DFT results

When In substituting for Si (InSi) in ZnSiO₃ ilmenite (1 in 8) is calculated with mBJ, the total spin moment per cell is 1 μ_B and the highest spin magnetic moment among all atomic sites is 0.128 μ_B.

We ran r²SCAN on P substituting for S (PS) in KAuCdS₂ in P2/c (1 in 12) and found that its total spin moment per cell is 1 μ_B and its highest spin magnetic moment among all atomic sites is 0.323 μ_B.

We ran LDA on the neutral Zr vacancy (VZr) (site 1 of 3) in ordered Hf₀.₂₅Zr₀.₇₅O₂ in Cm (36-atom cell) and found that its total spin moment per cell is 2 μ_B and its highest spin magnetic moment among all atomic sites is 0.533 μ_B.

When the neutral Al vacancy (VAl) (site 3 of 4) in InAl₂PAs₂ in P3m1 (48-atom cell) is calculated with r²SCAN (remark: doubtful: the moment doesn't fit the electron count, so bands are partly filled on this k-mesh), the total spin moment per cell is 2.111 μ_B and the highest spin magnetic moment among all atomic sites is 0.328 μ_B.